At the CHGNet 0.3.0 (machine-learned potential) level, EuGe2-type BaSi$_2$ (-3% axial strain in the [1-100] direction) shows a strain energy E$_s$ of 1.873 meV/atom and a uniaxial stress σ (positive in tension) of -0.878 GPa.